Computed values

According to HSE06, Ti on Si's site near the interface of SiO2 on the polar faces of 4H-SiC (1.3 Å into the 4H-SiC from interface 2, the C face, (000-1), of 4H-SiC against SiO2, at a site bonded to 4 C) (remark: one site in one model; a metastable level; includes a wider rearrangement of the stack; its depth differs with its charge; includes rebonding) has an optical charge-transition level from charge -2 to -1, relative to the 4H-SiC VBM of 1.30 eV, a reorganisation energy released in charge state -1 after vertical charge transition from -2 of 1.08 eV and a ΔQ = (Σ mi ΔR_i²)^½ between charge states -1 and -2 of 15.7 amu^½ Å.